Simulation summary

## Y2Au5F21 (space group P2/c), (10-2) surface plane, F termination above F and F, from the bulk band edges
DFT-HSE06 results
CBM depth below vacuum: 6.41 eV

## bismuth indate (space group Pnma), (010) surface plane, half a layer of BiO termination above O, from the bulk band edges
DFT-r2SCAN results
CBM depth below vacuum: 2.09 eV

## NaSr3TaO6 (space group R-3c), (11-20) surface plane, 2 Sr termination above 2 O, from the bulk band edges
DFT-HSE06 results
CBM depth below vacuum: -0.87 eV

## PbFe2(AsO4)2(OH)2 (space group C2/m), (201) surface, ending in O over 2 O, from the bulk band edges
DFT-HSE06 results
CBM depth below vacuum: 4.91 eV

## hexagonal GeSb2Te4 (space group R-3m), (10-14) surface, ending in half a plane of Ge over Te, from the bulk band edges
r2SCAN+rVV10 results
CBM depth below vacuum: 4.25 eV

## Rb2LiDyBr6 (space group Fm-3m), (110) surface, ending in half a plane of Br over Rb2LiDyBr2, from the bulk band edges
r2SCAN+rVV10 results
remark: 4f levels left out
CBM depth below vacuum: 2.65 eV

## iron(III) molybdate (space group Pbcn), (100) surface plane, O termination above O and MoO, from the bulk band edges
r2SCAN+U results
CBM depth below vacuum: 5.67 eV

## Pb2PdBr6 (space group P2_1/c), (001) surface plane, Br termination above Br and Pb, from the bulk band edges
r2SCAN+rVV10 results
CBM depth below vacuum: 4.80 eV